Calculated properties

conversion of C₆H₆* and O* to OH* and cyclic CCHCHCHCHCH* on ruthenium (101̄5)
functional: RPBE//rev-vdW-DF2
activation barrier from reactants adsorbed at infinite separation: 1.69 eV